Simulation summary

Calculations on a Zn atom (bonded to 3 O and 1 H; to 4 O without the defect; 1.75 Å from the defect) at interstitial H (charge -1; as H on metal; nearest metals Ga at 1.6 Å, Zn at 1.7 Å, Zn at 2.7 Å, Ga at 2.7 Å and Ga at 3.2 Å) in Ga-Zn-O in the amorphous phase (Ga:Zn at. ratio 1:1) with r2SCAN (remark: not checked against measurements; a learned potential made the glass; usually not the lowest form at this charge; includes a lasting rearrangement of the glass; without the cell's charged background, about 0.2 eV higher per unit of positive charge; with the core hole its sign may differ) yield an initial-state Zn 1s binding-energy shift (relative to its element's mean in the defect-free film) of 0.34 eV and an initial-state Zn 1s binding-energy shift (relative to the same atom without the defect) of 0.31 eV.
Calculations on a Zn atom (bonded to 4 O; 3.94 Å from the defect) at an O vacancy with one H 2.8 Å away (charge -1; as H on metal; the missing O was bonded to 1 Ga and 2 Zn; the metals nearest to the vacant site are Zn at 1.5 Å, Ga at 1.6 Å, Zn at 1.9 Å, Zn at 3.2 Å and Zn at 3.5 Å) in Ga-Zn-O in the amorphous phase (Ga:Zn at. ratio 1:5) with r2SCAN (remark: not checked against measurements; a learned potential made the glass; metals trap two of the electrons, and in HSE06 such forms are almost never as stable as charge +1; without the cell's charged background, about 0.2 eV higher per unit of positive charge; with the core hole its sign may differ) yield an initial-state Zn 1s binding-energy shift (relative to its element's mean in the defect-free film) of -0.15 eV and an initial-state Zn 1s binding-energy shift (relative to the same atom without the defect) of 0.16 eV.